DFT results

Q: What does rev-vdW-DF2 give for MoCp2Cl2 adsorbed on Mo(110) precovered with 5.7 CH3 per nm² (1.75 nm² cell) (remark: an adsorbed state may be short-lived)?
A: The nearest-neighbour C_ads–Mo_surf distance is 2.28 Å, the nearest-neighbour H_ads–Mo_surf distance is 2.10 Å, the nearest-neighbour Cl_ads–Mo_surf distance is 2.56 Å, the longest intra-adsorbate C-C bond length is 1.50 Å, the length of the longest Mo-C bond within the adsorbed species is 2.40 Å and the length of the longest Mo-Cl bond within the adsorbed species is 2.51 Å.